Calculated properties

BaKO₄Sb in I4mm, #107 was studied in DFT-r2SCAN, where its hole effective mass mh* in the (001) plane equals 3.6 mₑ and its m*h,∥c equals 2.9 mₑ.